According to SG4, Sr4Ca2SnGeTe8 (C2/m) (remark: doubtful: it includes the strain energy of another functional's geometry) has an alloy formation enthalpy from the P2/m parent compounds Sr2CaSnTe4 and Sr2CaGeTe4 of 2.202 meV atom⁻¹.